First-principles data

Crystal	System	Functional	Remark	Result
a regular Si atom (as a self-trapping site) near the interface of SiO2 on the polar faces of 4H-SiC	1.4 Å into the amorphous SiO2 from interface 1, the Si face, (0001), of 4H-SiC against SiO2, at a site bonded to 4 O	HISS	one site in one model; shallow levels aren't counted	stable net charge throughout the forbidden gap of the 4H polytype of SiC 0.00 e
hydroxylated α-Al2O3(0001), with 15.3 bridging OH per nm²	Zn atom (bonded to 3 O of the surface) of the adsorbed product of the step O-H* + O-ZnEt* → (O)2Zn* + C2H6 (earlier: ZnEt2 binds at O-H and loses Et as C2H6), coverage 0.73 per nm²	r²SCAN ΔSCF on r²SCAN+rVV10 geometries	its lab check passed, but had no case like this; its calibration, in a metal, may not carry over; the product may have lower forms	EB(Zn 2p3/2) (adsorbate-free surface E_vac = 0, calibrated to one experimental line) 1025.78 eV
Se_S adjacent to V_S in the same S plane, free-standing 2H-WS2 single layer	-	r²SCAN+rVV10	not checked against measurements	binding energy Eb (neutral pair from neutral constituents, > 0 is attractive) 0.02 eV
amorphous Ga-Zn mixed oxide with a molar Ga-to-Zn ratio of 1:2	hydroxyl's O at interstitial H (charge +1)	HSE06 ΔSCF on r²SCAN geometries	a learned potential made the glass; without the cell's charged background, about 0.2 eV higher per unit of positive charge; most sites include a lasting rearrangement of the glass	mean O 1s core-level binding-energy shift over 27 sites (relative to the O mean in the defect-free film) 1.35 eV; O 1s BE shift vs. the defect-free film's O mean (lowest of 27 sites) 0.56 eV; highest O 1s core-level shift among 27 sites, relative to the mean O 1s binding energy of the defect-free film 2.43 eV; ΔEB(O 1s) averaged over the 7 sites with a first coordination shell of 1 Ga and 1 Zn, measured from the mean O value in the film without defects 1.23 eV; ΔEB(O 1s) averaged over the 6 sites with a first coordination shell of 1 Ga and 2 Zn, measured from the mean O value in the film without defects 1.59 eV; mean O 1s binding energy of the 3 sites bound to 2 Zn minus that of all O atoms in the defect-free film 0.66 eV
amorphous Ga-Zn mixed oxide with a molar Ga-to-Zn ratio of 1:1	O atom (bonded to 2 Ga; to 2 Ga and 1 Zn without the defect; 2.90 Å from the defect) at interstitial H (charge -1; as H on metal; nearest metals Zn at 1.7 Å, Zn at 1.7 Å, Zn at 3.2 Å, Ga at 3.3 Å and Ga at 3.3 Å)	LAK on r²SCAN geometries	such values missed their lab check; a learned potential made the glass; usually not the lowest form at this charge	C_Q(¹⁷O) 4.03 MHz
scandium-doped HfO2 in the polar Pca2_1 phase, Sc on 12.5% of cation sites with compensating V_O on 3.12% of O sites	(001) film, εxx = εyy = 0%, single SQS cell (Hf28Sc4O62)	LDA	not checked against measurements	mean static dielectric constant at fixed strain 21.8; out-of-plane static relative permittivity of the film, strain-clamped 23.9; average ion-clamped dielectric constant ε∞ 5.09; ε11^S (static, a = long axis) 19.3; κ along b (static, fixed strain) 22.1; εcc(0) at fixed strain, c being the polar axis 23.9
amorphous Ga-Zn mixed oxide with a molar Ga-to-Zn ratio of 1:5	O atom (neighbours Ga at 1.82 Å (which has 3 O), Ga at 1.88 Å (4 O), Zn at 2.05 Å (4 O); 2.54 Å from the defect) at an O vacancy holding one H (charge +1; as H on metal; the missing O was bonded to 1 Ga and 3 Zn; nearest metals Ga at 1.8 Å, Zn at 2.1 Å, Zn at 2.6 Å, Zn at 2.8 Å and Ga at 3.2 Å)	LAK on r²SCAN geometries	such values missed their lab check; a learned potential made the glass	C_Q(¹⁷O) 4.78 MHz; electric field gradient asymmetry parameter 0.68
SiO2(101) (α-cristobalite, 4.9 single silanols/nm²)	band of the O-H stretch of OH bonded to Si (2 modes per cell) at the reacting site after the step O-HfBr3* + H2O → O-HfBr2(OH)* + HBr (earlier: HfBr4 binds at O-H and loses Br as HBr), 1.6 nm² surface cell	GGA-PBEsol	the product may have lower forms	average bond length for the stretching mode 0.978 Å